Nb vacancy in amorphous Ni60Nb40, mean over sites / DFT (r2SCAN) (remark: not checked against measurements; a learned potential made the glass; only 2 sites gave a value; sites were chosen for an easy hop of the host's atom) / Em (adjacent Nb atom into the vacancy) 0.80 eV
a vacancy of Nb in amorphous NbN, mean over sites / PBEsol on r2SCAN geometries (remark: not checked against measurements; a learned potential made the glass; sites were chosen for an easy hop of the host's atom) / Em (adjacent Nb atom into the vacancy) 1.53 eV